Computed values

1. 3C-SiC (F-43m), Pb on C's site, neutral, 1e20 defects/cm³: r2SCAN + T-matrix and Boltzmann transport (remark: this method missed its lab check) kL (T = 300 K, boundary scattering length 20 nm) 28.4 W/m·K, kL (T = 300 K, boundary scattering length 100 nm) 59.9 W/m·K, kL (T = 300 K, boundary scattering length 1000 nm) 91.3 W/m·K